Crystal	System	Method	Distance of the struck atom from its site (at 2.99 fs) [Å]	Distance of the struck atom from its site (at 3.74 fs) [Å]	Distance of the struck atom from its site (at 6.02 fs) [Å]	Distance of the struck atom from its site (at 8.4 fs) [Å]	Distance of the struck atom from its site (at 12.73 fs) [Å]	Distance of the struck atom from its site (at 19.43 fs) [Å]
Si2N2O	O primary knock-on atom (PKA), sinoite structure, axes c < b < a, bonded to 2 Si, 200-atom cell at 0 K, kicked along [-0.18 0.26 1], 61° from pointing at a bonded neighbour, on a line that passes 1.3 Å from the N atom 2.5 Å ahead, one trajectory after a recoil of 18.8 eV	r2SCAN molecular dynamics	0.45	0.55	0.87	1.19	1.67	2.19